At the vdW-DF level, Cs3KAu2P2 (Pm, monoclinic) shows a calculated band gap of 0.95 eV.
At the HISS level, LiLa2NbO6 (P2_1/c, monoclinic) (+1% biaxial strain in (001), no Poisson relaxation) shows a calculated band gap of 5.82 eV.
According to HSE12, LaLuNSeF (C2/m) has a calculated band gap of 2.58 eV.
According to DFT-HSE06, Ca2IrGaN (P4/mmm) has a calculated band gap of 0.00 eV.